First-principles data

HSE gives the C_O–Y_Hf complex in HfO2 in Pca21, #29 (charge 0, spin 1/2, on the O site with 4 Hf at a mean 2.18 Å, about C1 symmetry, nucleus: Hf with 6 O at 2.06 to 2.24 Å and 1 C at 2.38 Å, 2.38 Å from the atom with the most spin) (remark: the electron may be partly the host's own) a spin-up minus spin-down electron count in the atom's Voronoi cell of 0.053 electrons, a Ns↑ − Ns↓ in the atom's PAW sphere of 0.002 electrons, a local p-channel spin population (PAW-sphere projection) of 0.004 electrons and a d-orbital spin population in the atom's PAW sphere of 0.039 electrons.

HSE predicts that the Au_Si–Te_Si complex in c-Si (charge +1, spin 1, about C3v symmetry, nucleus: Te with 3 Si at 2.57 Å and 1 Au at 2.74 Å, part of the defect, 2.74 Å from the atom with the most spin) (remark: the ground state is unsure) has a spin-up minus spin-down electron count in the atom's Voronoi cell of 0.013 electrons, a Ns↑ − Ns↓ in the atom's PAW sphere of -0.002 electrons, a local p-channel spin population (PAW-sphere projection) of -0.007 electrons and a d-orbital spin population in the atom's PAW sphere of 0.008 electrons.